First-principles data

Task: estimate the DFT-r2SCAN result for the (30-1) surface of TiV4W (C2/m).
Answer: E_surf 2.54 J/m^2

Q: What does DFT-r2SCAN give for a (100)-oriented surface of Mn11Ge8 (Pnma, #62)?
A: The E_surf is 1.24 J/m^2.

Q: What does DFT-r2SCAN give for a (170)-oriented surface of LaRuSn2 (Cmcm, #63)?
A: The E_surf is 0.90 J/m^2.

Task: estimate the r2SCAN+rVV10 result for a (301)-oriented surface of Cs2AsCl5 (I4mm, #107).
Answer: E_surf 0.20 J/m^2

Q: What does DFT-r2SCAN give for a (20-21)-oriented surface of YPd2Al3 (P6/mmm, #191)?
A: The E_surf is 1.61 J/m^2.

Task: estimate the DFT-r2SCAN result for a (010)-oriented surface of LaPd (Cmcm, #63).
Answer: E_surf 0.76 J/m^2

Q: What does DFT-r2SCAN give for a (111)-oriented surface of chalcopyrite copper indium selenide (I-42d, #122)?
A: The E_surf is 0.52 J/m^2.

Q: What does DFT-PBEsol give for a (100)-oriented surface of BaAl4 (I4/mmm, #139)?
A: The E_surf is 0.89 J/m^2.

Q: What does r2SCAN+rVV10 give for a (001)-oriented surface of ordered K0.5Li1.5Al2Se3 (C2/m, #12) (remark: may be polar)?
A: The E_surf is 1.23 J/m^2.

Q: What does DFT-r2SCAN give for the (001) surface of Mo2NiP (C2/m) (no spin)?
A: The E_surf is 2.32 J/m^2.

Q: What does DFT-r2SCAN give for a (120)-oriented surface of ordered In0.5Al0.5N (Pna21, #33)?
A: The E_surf is 1.87 J/m^2.

Task: estimate the r2SCAN+rVV10 result for the (0001) surface of HgIn4As4Se (R3m).
Answer: E_surf 0.66 J/m^2